Q: What does PET-OMAD-S (machine-learned potential) give for TiTaC₂ [P4/mmm, No. 123] (remark: without LO-TO splitting)?
A: The highest Γ-point phonon frequency is 654 cm-1.

Task: estimate the MACE-MPA-0 (machine-learned potential) result for fluorite-type AuGa₂ (remark: without LO-TO splitting).
Answer: highest Γ-point phonon frequency 132 cm-1